Simulation summary

crystal	space group	case	measured	method	work function [eV]
Ba2CaReO6	P-1, triclinic	(111) facet, terminated by Ba over 3 O	-	DFT-r2SCAN	2.56
Y4ScRh5	P4/mmm, tetragonal	(100) facet, terminated by Y4Sc over 5 Rh	-	DFT-r2SCAN	3.44
Fe2VSn	Fm-3m, cubic	(111) facet, terminated by Sn over Fe	-	DFT-r2SCAN	4.77
Sc3Rh4Cu	R-3m	(0001) surface, ending in half a plane of Rh over Sc	-	DFT-r2SCAN	3.69
BaCu2Ga	R-3m, rhombohedral	(0001) facet, terminated by Ba over Cu	-	DFT-r2SCAN	2.72
Cu2HgGeTeSe3	Cm, monoclinic	(11-1) facet, terminated by Hg over Se	-	r2SCAN+rVV10	5.34
Ti2MoC3	Pnma, orthorhombic	(010) facet, terminated by Ti2MoC3 over Ti2MoC3	-	DFT-r2SCAN	3.91
Hf6CoGa2	P-62m, hexagonal	(0001) facet, terminated by Hf3Co over Hf3Ga2	-	DFT-r2SCAN	3.47
MgAu2	Cmcm, orthorhombic	(131) facet, terminated by MgAu2 over MgAu2	-	DFT-r2SCAN	4.52
LaTe2	P4/nmm, tetragonal	(100) facet, terminated by LaTe2 over LaTe2	-	r2SCAN+rVV10	4.73
Hf4FeCo	I422, tetragonal	(101) facet, terminated by Hf over Fe	-	DFT-r2SCAN	3.86
ZrNiGa2	I4mm, tetragonal	(101) facet, terminated by Ni over Ga	-	DFT-r2SCAN	4.48
Fe7Co	Immm, orthorhombic	(001) facet, terminated by 2 Fe over 2 Fe and FeCo	-	DFT-r2SCAN	4.91
Zr3Pd4	R-3, rhombohedral	(14-50) facet, terminated by Pd over Zr	-	DFT-r2SCAN	3.99
Sc6In2O	Fm-3m, cubic	(100) facet, terminated by Sc2In2 over Sc4O	-	DFT-r2SCAN	3.41
Ga4BiAs3	Amm2, orthorhombic	(011) facet, terminated by half a plane of Ga over BiAs	-	r2SCAN+rVV10	4.75
CaNiZnSi2	I-4m2, tetragonal	(101) facet, terminated by Ca over Ni	-	DFT-r2SCAN	2.14
Mn2Sb3Te	Pm, monoclinic	(001) facet, terminated by Sb over Mn	-	DFT-r2SCAN	4.76
LiHg3	P6_3/mmc, hexagonal	(10-10) facet, terminated by LiHg over 2 Hg	-	DFT-r2SCAN	3.82
Mg3Ti2Al18	Fd-3m, cubic	(100) facet, terminated by 4 Al over Al	-	DFT-r2SCAN	4.20
Rh6Sn4B	P6_3/mmc, hexagonal	(0001) facet, terminated by 2 Sn over 3 Rh	-	DFT-r2SCAN	4.55
KU2Se6	Immm, orthorhombic	(011) facet, terminated by half a plane of K over Se	-	r2SCAN+rVV10	5.03
Y5Ge3	P63/mcm	(10-10) surface, ending in YGe over Y	-	DFT-r2SCAN	3.00
Ti5Si3	I4/mcm	(001) surface, ending in Si over 2 Ti	Ti5Si3 (P63/mcm): work function 3.71 eV	DFT-r2SCAN	5.05
Pd16S7	I-43m	(110) surface, ending in half a plane of Pd over Pd	-	DFT-r2SCAN	5.20
Y14ScIn	P4/mmm, tetragonal	(100) facet, terminated by 4 Y over Y3Sc	-	DFT-r2SCAN	3.02
Ta6MoPt	I4/mmm, tetragonal	(001) facet, terminated by half a plane of MoPt over 2 Ta	-	DFT-r2SCAN	4.01
monoclinic Nb6C5	-	(10-1) facet, terminated by Nb over Nb4C5	-	DFT-r2SCAN	3.66
Ba3Sc2O7	I4/mmm, tetragonal	(101) facet, terminated by O over Ba and O	-	DFT-r2SCAN	4.72
GeSiTe3	P-31m, trigonal	(10-11) facet, terminated by Te over Ge	-	r2SCAN+rVV10	4.75
TaSe5	Cmcm, orthorhombic	(041) facet, terminated by Se over Se, Ta, 2 Se, Se and 2 Se	-	r2SCAN+rVV10	4.35
Ba7Bi3O2	I4/mmm, tetragonal	(001) facet, terminated by BaBi over Ba2O	-	r2SCAN+rVV10	2.74